Mg₄Ta₃MnN₈ (space group R3̄m)
functional: HSEsol
maximum site-projected spin moment: 4.226 μB

VTaO₄ (space group P2/c)
functional: optB88-vdW
maximum site-projected spin moment: 1.784 μB

SiGe (space group P6̄m2), v_{Ge}× center (site 1 of 3), 36-atom supercell
functional: LDA
maximum site-projected spin moment: 0.001 μB

CaMnF₆ (space group C2/m)
functional: r2SCAN+rVV10
maximum site-projected spin moment: 2.551 μB

ilmenite NiTiO3 (space group R-3), V substituting for Ti, 1 in 8
functional: r²SCAN
remark: not the ground state; doubtful
maximum site-projected spin moment: 1.656 μB

CuCoNiO₄ (space group Imma), Cl_{O} center (next to 1 Co, 1 Cu and 2 Ni), substituted fraction x = 1/16
functional: r2SCAN+rVV10
remark: doubtful: the cells may be in different spin or electronic states, so their differences needn't come from the stated change
maximum site-projected spin moment: 1.210 μB

CuCo₂As₂O₈ (space group P1̄)
functional: PBEsol
maximum site-projected spin moment: 2.587 μB

NiPtBi₂O₈ (space group P2/m)
functional: HSEsol
maximum site-projected spin moment: 1.701 μB

NiV2O6 (space group Amm2), (010) surface, 10.7 Å film
functional: HSE06
maximum site-projected spin moment: 1.724 μB

V₂Cr₂GaSe₈(110) (space group Imm2), 15.1 Å thick film
functional: r2SCAN+rVV10
maximum site-projected spin moment: 2.995 μB

SrMnCr₂O₈ (space group P3̄)
functional: PBEsol+SOC
remark: not the ground state
maximum site-projected spin moment: 4.119 μB
magnitude of the largest atomic orbital magnetic moment: 0.003 μB

RbTiSe₂(001) (space group C2/c), 8.3 Å thick film
functional: PBEsol
maximum site-projected spin moment: 0.749 μB

Hf₄CoAg(101) (space group P4/mmm), 9.1 Å thick film
functional: PBEsol
remark: doubtful
maximum site-projected spin moment: 0.114 μB

FeSO4 (space group Pmn21)
functional: r²SCAN
remark: not the ground state
maximum site-projected spin moment: 3.556 μB
measured: FeSO4 (orthorhombic, Cmcm): ordered moment 4.1 μB (for Fe, 4.2 K)

Fr₂MgH₄ (space group I4/mmm), Hᵢ× center, 35-atom supercell
functional: PBEsol
remark: doubtful: differences from other cells or methods may come from unequal k-meshes, smearings or other settings
maximum site-projected spin moment: 0.591 μB

NaRhF6 (space group Fm-3m)
functional: HSE06
maximum site-projected spin moment: 1.267 μB